compound; symmetry; case; method; result; experiment
InGa2BAs4; P3m1, No. 156; -; GFN1-xTB (tight binding); softest optical mode frequency at q = 0 (negative if unstable) 25.51 cm^-1; -
romarchite (stannous oxide); -; +0.8% biaxial strain parallel to (001); revPBE+D3(BJ); softest optical mode frequency at q = 0 (negative if unstable) 104.6 cm^-1; -
ordered AgGa0.5Al0.5Te2; I-4, No. 82; -; PET-OMat-S (machine-learned potential); softest optical mode frequency at q = 0 (negative if unstable) 29.62 cm^-1; -
PbSnSe2; R-3m, No. 166; -; MS2; softest optical mode frequency at q = 0 (negative if unstable) 38.09 cm^-1; -
RuCoH3; Cmcm, No. 63; -; MACE-MPA-0 (machine-learned potential); softest optical mode frequency at q = 0 (negative if unstable) -577.0 cm^-1; -
BaCa2Bi2; Cmc21; -; MACE-MPA-0 (machine-learned potential); softest optical mode frequency at q = 0 (negative if unstable) 42.71 cm^-1; -
GeSi5C5Sn; P3; -; PET-OMat-S (machine-learned potential); softest optical mode frequency at q = 0 (negative if unstable) 139.2 cm^-1; -
LuNbO4; P-4m2; -; GGA-PBEsol; softest optical mode frequency at q = 0 (negative if unstable) -175.3 cm^-1; -
ordered InP0.5Sb0.5; R3m, No. 160; -; GGA-PBEsol; softest optical mode frequency at q = 0 (negative if unstable) 26.60 cm^-1; -
NbW3AlN5; P3m1, No. 156; -; MACE-MPA-0 (machine-learned potential); softest optical mode frequency at q = 0 (negative if unstable) 25.90 cm^-1; -
TaMoSe4; -; 2D slab, uniaxial strain of +3% in the sheet plane, transverse to the shortest primitive vector, no Poisson relaxation; GGA-PBE; softest optical mode frequency at q = 0 (negative if unstable) 88.02 cm^-1; -
CaCu5-type SrCu5; -; -2% biaxial strain parallel to (0001); GGA-PBEsol; softest optical mode frequency at q = 0 (negative if unstable) 83.36 cm^-1; -
CuAuNiGa; F-43m, No. 216; -; SevenNet-l3i5 (machine-learned potential); softest optical mode frequency at q = 0 (negative if unstable) 113.0 cm^-1; -
V6PtSi; Pm-3, No. 200; -0.75% biaxial strain parallel to (001); GGA-PBE; softest optical mode frequency at q = 0 (negative if unstable) 85.22 cm^-1; -
AgInSnO4; Pmc21, No. 26; -; SevenNet-l3i5 (machine-learned potential); softest optical mode frequency at q = 0 (negative if unstable) -52.17 cm^-1; -
α-thallium metal; -; -; r²SCAN+D3(BJ); softest optical mode frequency at q = 0 (negative if unstable) 32.75 cm^-1; -
ordered W0.5Mo0.5O2; Cm, No. 8; at 3 gigapascals; PBE+D3(BJ); "softest optical mode frequency at q = 0 (negative if unstable) 191.5 cm^-1; mean high-frequency relative permittivity 9.710; long-wavelength refractive index n_∞ averaged over polarisation directions 3.116"; -
Si2CGe; P3m1; -; PET-OMat-S (machine-learned potential); softest optical mode frequency at q = 0 (negative if unstable) 136.2 cm^-1; -
In2GaAl2N5; R3m; -; PET-OMAD-S+D3(BJ) (machine-learned potential); softest optical mode frequency at q = 0 (negative if unstable) 57.93 cm^-1; -
w-aluminum nitride; -; -; GGA-PBEsol; "softest optical mode frequency at q = 0 (negative if unstable) 234.4 cm^-1; mean high-frequency relative permittivity 4.581; long-wavelength refractive index n_∞ averaged over polarisation directions 2.140; extraordinary minus ordinary refractive index 0.053"; electronic permittivity 4.6, refractive index 2.154 (at 589 nm)
HfSiC2; P63mc; -; SevenNet-0 (machine-learned potential); softest optical mode frequency at q = 0 (negative if unstable) 53.33 cm^-1; -
PtPd2CoSi4; Pm, No. 6; -; SevenNet-l3i5 (machine-learned potential); softest optical mode frequency at q = 0 (negative if unstable) 53.23 cm^-1; -
Y2ScAlO6; P4/mmm, No. 123; -; MACE-MPA-0 (machine-learned potential); softest optical mode frequency at q = 0 (negative if unstable) -221.2 cm^-1; -
CrRuPt2Cd2; R3m, No. 160; -; PET-OMat-S (machine-learned potential); softest optical mode frequency at q = 0 (negative if unstable) 41.79 cm^-1; -